First-principles data

formula; case; theory; remark; result
α-cristobalite SiO2 (101) with silanol number αOH = 4.9 nm⁻² (single silanols); Hf atom (bonded to 4 F, and to 2 O of the surface) of intact adsorbed HfF4, coverage = 0.61/nm2; r2SCAN+rVV10; -; "distance from Hf to its nearest bonded F neighbour 1.89 Å; Hf-F bond length (max) 1.97 Å; closest Hf–O contact distance to the surface 2.36 Å; Hf-O bond length to surface (max) 2.37 Å; perpendicular height above the outermost heavy atom of the adsorbate-free substrate 1.5 Å"
fluorinated (-111) surface of monoclinic HfO2 with 18.3 F atoms per nm²; "surface Hf atom (bonded to 4 F and 4 O; 2.2 Å below the adsorbate-free surface's top heavy atom; one of 2 alike) beside reacted HfI4 (split into HfI3 (on F) and I (on Hf)), coverage = 0.76/nm2"; r2SCAN+rVV10; "the surface is metastable, as it has a lower form; other products may be lower"; "distance from Hf to its nearest bonded F neighbour 1.90 Å; Hf-F bond length (max) 2.24 Å; distance from Hf to its nearest bonded O neighbour 2.11 Å; Hf-O bond length (max) 2.30 Å"